Calculated properties

RbCaClBr2 (Cmcm) was studied in PBEsol, where its hole conductivity effective mass (directional harmonic mean) equals 1.202 m₀, its G_VRH equals 10.68 GPa, its Young's modulus (Voigt–Reuss–Hill average) equals 27.50 GPa, its isotropic Poisson ratio (VRH) equals 0.287 and its longitudinal wave velocity of the polycrystalline aggregate equals 3.244 km s⁻¹.